According to r²SCAN+rVV10, (Al + Mo)-doped rutile TiO2 (16-f.u. cell, Ti sites substituted with 2 Al and 1 Mo) (most stable configuration found, cell and ions fully relaxed, Cm symmetry, ideal rutile axes (a ≤ b)) (remark: not checked against measurements; functionals disagree on whether it's polar; the cell is polar, so this may be a frozen ferroelectric's response; undoped rutile TiO2 comes out much too soft; includes local shifts around the defects) has an ionic polarization calculated from formal charges of 6.3 μC/cm².

At the DFT (LDA) level, rutile-phase TiO2 containing 2 La in place of Ti and 1 vacant O site per 8 formula units (most stable configuration found, (101)-oriented film pseudomorphic on MoO2, P1 symmetry, axes of the ideal rutile cell) (remark: not checked against measurements; the rutile cell is probably only metastable; the rutile cell is partly reconstructed; for one orientation of the dopants; the film keeps a shear from its dopants' order; undoped rutile TiO2 comes out much too soft; includes local shifts around the defects) shows an ionic polarization calculated from formal charges of 10.6 μC/cm².

According to DFT (LDA), rutile-phase TiO2 containing 2 Sc in place of Ti and 1 vacant O site per 8 formula units (most stable configuration found, (110)-oriented film coherently strained on SnO2, Cm symmetry, ideal rutile axes with a ≤ b) (remark: not checked against measurements; for one orientation of the dopants; the film keeps a shear from its dopants' order; undoped rutile TiO2 comes out much too soft; includes local shifts around the defects) has an ionic polarization calculated from formal charges of 0.9 μC/cm².

According to DFT (LDA), SrTiO3 perovskite with 2 Na on Sr sites and 1 oxygen vacancy per 8 f.u. (configuration: lowest-energy found, stress: none, space group: Pm, axes: pseudocubic (a ≤ b ≤ c)) (remark: not checked against measurements; the cell is polar, so this may be a frozen ferroelectric's response; its symmetry isn't settled; omits the quantum motion that keeps real SrTiO3 non-polar; includes local shifts around the defects) has an ionic polarization calculated from formal charges of 7.5 μC/cm².